Calculated properties

NiAl [Pm-3m], step along [1-11] on the (110) surface, unreconstructed, one layer high, from the vicinal (4 3 -1) surface with terraces 8.2 Å wide / RPBE on rescaled PBEsol geometries (remark: such dipoles came out smaller than the few measured ones) / electric dipole moment of one repeat length of step (positive for work function change ΔΦ < 0): 0.158 D